Simulation summary

- NdPt3B in P4mm, #99, holes: HSE06 Seebeck coefficient at 600 K (doping 1e+18 per cm³) 1 μV/K, Seebeck coefficient at 600 K (doping 1e+19 per cm³) 1 μV/K, Seebeck coefficient at 600 K (doping 1e+20 per cm³) 1 μV/K, Seebeck coefficient at 600 K (doping 1e+21 per cm³) 5 μV/K
- Ca2ScAlS5 in Cmc2_1, #36: r2SCAN vibrational free energy (50 K) 42 meV/atom, vibrational free energy (100 K) 39 meV/atom, vibrational free energy (200 K) 25 meV/atom, vibrational free energy (298 K) 2 meV/atom, vibrational free energy (600 K) -112 meV/atom, vibrational free energy (1000 K) -321 meV/atom
- Ca(SCN)2 in C2/c: r2SCAN highest mode slope 7.4 cm-1/GPa, highest mode Gruneisen parameter 0.11, least Gruneisen parameter of modes from 50 cm-1 -0.14, bulk modulus 30 GPa
- KRuO4 in I4_1/a, #88: r2SCAN (remark: may be too low, without LO-TO splitting) highest phonon frequency 924 cm-1
- PtSnO4 in I4_1md, #109, evaluated at temperature T = 300 K: r2SCAN lattice thermal conductivity within one 100 nm grain (a) 10 W/(m K), lattice thermal conductivity within one 100 nm grain (b) 10 W/(m K), lattice thermal conductivity within one 100 nm grain (c) 15 W/(m K)
- Y3AuO6 in P-1, #2, evaluated at temperature T = 600 K: r2SCAN lattice thermal conductivity (a) 4.7 W/(m K), lattice thermal conductivity (b) 5.1 W/(m K), lattice thermal conductivity (c) 3.7 W/(m K)
- Sr2LaCu2GaO7 in Ima2, #46: r2SCAN and HSE06 largest longitudinal e 0.67 C/m², largest longitudinal d 4.0 pC/N, largest shear d 6.6 pC/N, size of hydrostatic d 0.4 pC/N, largest longitudinal g 27.0 mV m/N, largest thickness coupling k2 1.3 %
- full-Heusler Fe2TiSi: r2SCAN strongest Raman line 329 cm-1, strongest Raman line percent of area 100, strongest Raman line efficiency 600 ×10⁻⁹ per cm per sr, total Raman efficiency 600 ×10⁻⁹ per cm per sr, mean electronic permittivity 25.49